Relaxed structures from a DFT study of the reaction Ti(N(CH3)2)2Cl2* → Ti(N(CH3)2)Cl2* + N(CH3)2* on Al-terminated Al3Ti(110) precovered with 5.0 C2H5 per nm²

They can include metastable forms and reference structures, such as a clean host or a free molecule. Learned potentials proposed many of the starting structures, and made any amorphous part.

A slab (Al66C14H35Ti18), relaxed in rev-vdW-DF2 with the first 48 atoms held:
133
Lattice="10.842 0 0 -2.7105 12.9145 0 0 0 32.5" pbc="T T F"
Al 1.355 2.152 6
Al 4.066 2.152 6
Al 6.776 2.152 6
Al 9.487 2.152 6
Al -1.355 6.457 6
Al 1.355 6.457 6
Al 4.066 6.457 6
Al 6.776 6.457 6
Al -1.355 10.762 6
Al 1.355 10.762 6
Al 4.066 10.762 6
Al 6.776 10.762 6
Al 0 0 7.355
Ti 2.711 0 7.355
Al 5.421 0 7.355
Ti 8.132 0 7.355
Ti 0 4.305 7.355
Al 2.71 4.305 7.355
Ti 5.421 4.305 7.355
Al 8.132 4.305 7.355
Al 0 8.61 7.355
Ti 2.711 8.61 7.355
Al 5.421 8.61 7.355
Ti 8.131 8.61 7.355
Al 1.355 2.152 8.71
Al 4.066 2.152 8.71
Al 6.776 2.152 8.71
Al 9.487 2.152 8.71
Al -1.355 6.457 8.71
Al 1.355 6.457 8.71
Al 4.066 6.457 8.71
Al 6.776 6.457 8.71
Al -1.355 10.762 8.71
Al 1.355 10.762 8.71
Al 4.066 10.762 8.71
Al 6.776 10.762 8.71
Ti 0 0 10.066
Al 2.711 0 10.066
Ti 5.421 0 10.066
Al 8.132 0 10.066
Al 0 4.305 10.066
Ti 2.71 4.305 10.066
Al 5.421 4.305 10.066
Ti 8.132 4.305 10.066
Ti 0 8.61 10.066
Al 2.711 8.61 10.066
Ti 5.421 8.61 10.066
Al 8.131 8.61 10.066
Al 4.082 2.156 11.326
Al 9.504 2.153 11.326
Al 1.369 10.764 11.322
Al 6.791 10.759 11.325
Al 1.355 6.447 11.352
Al 4.031 6.461 11.381
Al 6.745 6.475 11.449
Al 1.373 2.14 11.474
Al 6.797 2.168 11.489
Al 9.476 6.445 11.478
Al -1.336 10.753 11.491
Al 4.083 10.766 11.466
Ti 8.194 0.007 12.739
Ti 0.006 4.289 12.735
Ti 5.388 4.323 12.748
Ti 2.685 8.658 12.703
Ti 0.067 12.911 12.733
Ti 8.118 8.601 12.757
Al 2.688 4.246 12.92
Al 5.386 8.611 12.947
Al 0.075 0.004 12.978
Al 5.497 0.004 12.969
Al 8.102 4.377 12.991
Al -0.028 8.594 13.044
Al 4.098 2.167 13.92
Al 9.509 2.188 13.917
Al 1.371 10.768 13.913
Al 6.811 10.755 13.912
Al 1.358 6.415 13.976
Al 3.991 6.431 14.038
Al 1.381 2.115 14.333
Al 6.802 2.145 14.343
Al -1.328 6.427 14.349
Al 6.697 6.515 14.295
Al 4.095 10.812 14.336
Al -1.335 10.77 14.357
C 2.8 6.643 15.799
H 1.746 6.988 15.951
H 3.336 7.561 16.112
H 8.59 5.003 16.216
H 6.342 9.102 16.212
C 1.412 1.811 16.343
H 2.579 4.546 16.346
C 9.352 5.8 16.293
C 6.355 6.936 16.269
C 6.738 2.065 16.366
H 0.301 4.537 16.355
C -1.164 10.748 16.382
C 4.087 10.895 16.364
H 10.539 0.449 16.474
H 2.185 1.043 16.522
H 5.28 6.876 16.487
H 7.94 8.43 16.543
H 6.47 1.02 16.597
H -0.516 8.663 16.63
H 0.82 9.825 16.585
H 3.15 11.418 16.637
H 5.43 12.609 16.614
H 7.764 2.207 16.75
H 4.73 2.844 16.749
C 3.072 5.453 16.723
C 6.867 8.292 16.741
H -0.818 11.753 16.676
H 10.143 2.146 16.819
H 1.772 2.727 16.839
H 6.003 4.071 16.828
H 4.144 5.229 16.777
H 6.812 6.114 16.842
H 3.976 9.866 16.753
H -2.171 10.626 16.815
H 6.227 11.052 16.837
C 0.077 1.37 16.946
H 8.91 6.599 16.905
C -0.218 9.68 16.939
C -0.254 5.243 16.992
C 5.284 11.596 17.014
C 5.773 3.021 17.064
H 0.437 6.048 17.284
H 2.713 5.635 17.749
H 6.7 8.45 17.822
H -0.519 4.705 17.92
H 0.153 1.17 18.03
H -0.184 9.692 18.042
H 5.171 11.685 18.109
H 5.803 2.913 18.162
